Computed values

Crystal, Symmetry, Functional, Site moments (Co) [μB]
intermetallic CoNi2, C2/m, DFT-r2SCAN, 1.99